WSi (P2₁3, no. 198); r2SCAN; compression modulus 249 GPa
Zr₄NbC₅ (I4/m, no. 87); r2SCAN; compression modulus 247 GPa
Ba₃CrN₃ (P6₃/m, no. 176); r2SCAN; compression modulus 34 GPa
Na₂Pd₉Hg (P4/mmm, no. 123); r2SCAN; compression modulus 120 GPa
MgCdZn₂Te₄ (I4̄2m, no. 121); r2SCAN+rVV10; compression modulus 46 GPa
LaBiO₃ (C2/m, no. 12); r2SCAN+U; compression modulus 46 GPa
Ni₃Ga₃Pb (P3̄m1, no. 164); r2SCAN; compression modulus 68 GPa
titanium pyroarsenate (P2₁/c, no. 14); r2SCAN; compression modulus 31 GPa
Tc5Ge3 (I4/mcm); r2SCAN; compression modulus 253 GPa
Mg₂RuBr₆ (P3̄1m, no. 162); r2SCAN; compression modulus 15 GPa
CsOs₂As₂ (I4/mmm, no. 139); r2SCAN; compression modulus 57 GPa
RbUN₂F (P4/mmm, no. 123); r2SCAN; compression modulus 117 GPa
Ni8Zn3Ga3Sn10 (R3m); r2SCAN; compression modulus 103 GPa
LiPt₃Cu (P3m1, no. 156); r2SCAN; compression modulus 176 GPa
SnTe₃ (P4/nmm, no. 129); r2SCAN; compression modulus 41 GPa
HgRh₂S₄ (Fd3̄m, no. 227); r2SCAN; compression modulus 108 GPa